DFT results

r²SCAN predicts that MnFeNi6 (#225) has a theoretical band gap of 0.00 eV.